CaSi contact on SiGe(001) / r2SCAN with HSE06 band edges / electron barrier height 0.706 eV / hole barrier height 0.329 eV
orthorhombic La3TaO7(100)/cubic SrTiO3(100) interface, fit 2 / r2SCAN+rVV10 / interfacial work of separation 1.88 J m⁻² / minimum atom–atom distance between film and substrate 1.91 Å / interface dipole potential step ΔV -2.96 eV